r²SCAN+SOC gives ordered Mo0.5W0.5CuRh in Imm2, #44 a volume of 14 Å³ per atom.
DFT (r2SCAN) predicts that Cu2GaAlS4 in I-4 has a volume of 18 Å³ per atom.
OFR2 predicts that Nb2MoCu in P4/mmm has a volume of 16 Å³ per atom.
MACE-MPA-0 (machine-learned potential) gives Mn<sub>2</sub>STe in I-42d, tetragonal (remark: not the ground state) a volume of 27 Å³ per atom.